Calculated properties

RbTlSb₂S₄ (space group C2, #5) was studied in MS2, where its electron effective mass m* equals 0.67 m₀.
Within TASK, RbPbIrH₆ (space group P3m1, #156) is found to have an electron effective mass m* of 0.79 m₀.
Cs₂TlCl₃ (space group Immm, #71) ((001) in-plane biaxial strain of -1.5%) was studied in SCAN+rVV10, where its theoretical min. direct gap equals 4.378 eV.
RbO₄Cl (space group I4̄2m, #121) (in the unit cell of KO₄Cl) was studied in DD-PBE0, where its theoretical min. direct gap equals 11.08 eV.
CoBi₂O₆ (space group P3̄1m, #162) (+2.4% [0001] uniaxial strain) was studied in DFT (PBEsol) (remark: doubtful: two programs disagree under PBEsol), where its average DOS within approximately ±0.2 eV of the Fermi level equals 0.468 states/eV per atom, its spin polarization P close to the Fermi level equals -64.18 %, its highest spin moment of any atom equals 2.419 μB and its stress along the uniaxial loading direction (positive for tension) equals 1.564 GPa.
Within DFT (PBEsol), TaAu (space group P4/mmm, #123) (in the unit cell of TaPt) is found to have an average DOS within approximately ±0.2 eV of the Fermi level of 0.693 states/eV per atom and a Fermi-surface average of v_F of 6.258 10⁵ m/s.
Mo₂Pt₂Se₇Te (space group P3m1, #156) (in the unit cell of Zr₂Pt₂Se₇Te) was studied in rVV10 (remark: doubtful: two programs disagree under rVV10), where its average DOS within approximately ±0.4 eV of the Fermi level equals 0.500 states/eV per atom, its spin polarization P close to the Fermi level equals 54.43 % and its highest spin moment of any atom equals 1.893 μB.
Within HSE06 hybrid DFT, V₃Sb (space group Pm3̄n, #223) (in the unit cell of V₃Ge) (remark: without LO-TO splitting) is found to have a highest optical phonon frequency at Γ of 342 cm^-1.